Calculated properties

SrLaBi in I4/mmm, #139 was studied in r²SCAN, where its G equals 23 GPa and its E equals 57 GPa.